tetragonal YBi2O4Cl (P4/mmm) was studied in HSE06+D3, where its calculated minimum vertical gap between the valence and conduction bands equals 2.75 eV, its mass per unit volume equals 7.91 g/cc and its decomposition energy (negative if stable) equals -93 meV per atom.
Within HSEsol, tetragonal BaAg2SiSe4 (I-42m) is found to have an E_f of -0.93 eV per atom.
orthorhombic Y2Ga3Ge (Pmm2) was studied in DFT-r2SCAN, where its E_f equals -0.76 eV per atom.
Within DFT-PBE, triclinic Mg2Zr5O12 (P-1) is found to have an average volume per atom of 12.0 A^3/atom.
RbRuBrF5 (P-1) was studied in r2SCAN+rVV10, where its average volume per atom equals 18.3 A^3/atom.
Cs3Ca2H6 (I4/mmm) was studied in DFT-PBE, where its E_f equals -0.28 eV per atom.
Within DFT-HSE06, monoclinic lithium indium tungstate (C2/c) is found to have a calculated electronic band gap of 4.73 eV.
Within DFT-HSE06, rhombohedral K3BiF6 (R3) is found to have an E_f of -2.72 eV per atom.
Within DFT-r2SCAN, cubic CrFeBe4 (F-43m) (no spin) is found to have an average volume per atom of 8.4 A^3/atom.
Within DFT (LDA), hexagonal KCdSn (P6_3/mmc) is found to have an E_f of -0.15 eV per atom.
Within DFT (LDA), Zr6H7 (R3m) is found to have a magnetization M of 0.00 Bohr magnetons per atom.
L12 Ni3Pt (Pm-3m) was studied in DFT-PBE, where its E_f equals -0.07 eV per atom.